First-principles data

Q: What does HSE give for monoclinic Pb<sub>6</sub>Cd<sub>4</sub>Se<sub>4</sub>TeS<sub>5</sub> in Pm, #6 (-1.5% [100] uniaxial strain)?
A: The volume per atom is 25.7 Å³ per atom.

Q: What does HSE give for PdAuSb2 in P-3m1 (at 2 GPa)?
A: The calculated E<sub>gap</sub> is 0.00 eV.

Q: What does HSE give for triclinic Ag<sub>4</sub>SiGeS<sub>6</sub> in P1, #1 (+1% [100] uniaxial strain)?
A: The calculated E<sub>gap</sub> is 1.97 eV.

Task: estimate the HSE result for orthorhombic ZnSiO<sub>3</sub> in Cmcm, #63 (remark: doubtful: it includes the strain energy of another functional's geometry).
Answer: formation energy per atom -2.11 eV/atom
Experimentally, ZnSiO3 (phase not stated) has a formation enthalpy of -1260 kJ/mol (298 K).

Q: What does N12-SX give for tetragonal PbZnS<sub>2</sub> in P4/mmm, #123 (with the lattice vectors of PbZnSe<sub>2</sub>)?
A: The density of states within about 0.2 eV of the Fermi energy is 0.127 states/eV per atom.

Task: estimate the GGA-PBEsol result for triclinic Co<sub>4</sub>FePtNi<sub>12</sub> in P-1, #2 (+2% [100] uniaxial strain).
Answer: longest Ni bond length in the first coordination shell 2.556 angstrom and avg. transverse strain ε<sub>T</sub> -0.542 %

Q: What does HSE give for rhombohedral ScNi<sub>2</sub>TaO<sub>6</sub> in R3, #146?
A: The calculated E<sub>gap</sub> is 4.72 eV.

Task: estimate the DFT-LDA result for TiMn2S6 in P-3m1.
Answer: magnetization M 0.62 Bohr magnetons per atom

Q: What does GGA-PBEsol give for trigonal ordered HgS<sub>0.75</sub>Se<sub>0.25</sub> in P3m1, #156 (remark: doubtful)?
A: The formation energy per atom is -0.17 eV/atom.

Q: What does r²SCAN give for triclinic CoMn<sub>2</sub>NbO<sub>6</sub> in P1, #1?
A: The magnetization M is 0.20 Bohr magnetons per atom.

Task: estimate the OFR2 result for orthorhombic LiMoPO in Pmma, #51 (remark: doubtful: the cell isn't fully relaxed).
Answer: volume per atom 14.1 Å³ per atom

Task: estimate the GGA-PBEsol result for trigonal Fe<sub>3</sub>Ni<sub>2</sub> in P-3m1, #164.
Answer: magnetization M 1.92 Bohr magnetons per atom
Measurements on Fe0.6Ni0.4 (alloy, Fm-3m) find a saturation moment per atom of 1.82 μB.

Q: What does GGA-PBEsol give for monoclinic Na<sub>2</sub>Li<sub>2</sub>MoO<sub>4</sub> in C2/m, #12 (remark: doubtful: differences from other cells or methods may come from unequal k-meshes, smearings or other settings)?
A: The largest single-site spin moment (m<sub>max</sub>) is 1.185 μB.

Q: What does optB88-vdW give for Sb8Se9 in R-3m (-1% biaxial strain in the (0001) plane)?
A: The calculated E<sub>gap</sub> is 0.00 eV.

Task: estimate the r²SCAN result for Ba2La2O5 in P4/mmm (remark: doubtful).
Answer: harmonic average of the effective mass of holes over crystal directions 1.011 m_e

Q: What does HSE give for tetragonal Mg<sub>2</sub>SnSiN<sub>4</sub> in I-42m, #121 (+0.5% [001] uniaxial strain)?
A: The calculated minimum direct band gap is 3.263 eV, the median optical transition energy is 8.995 eV, the strain energy per atom is 0.160 meV atom⁻¹ and the σ<sub>uniaxial</sub> (tensile > 0) is 0.892 GPa.